DFT results

Crystal  Symmetry  Method  Average Bader charge of Ba [e]  Average Bader charge of Pu [e]  Average Bader charge of O [e]
Pu2Ba5O12  P-1  r2SCAN+U  1.61  2.72  -1.12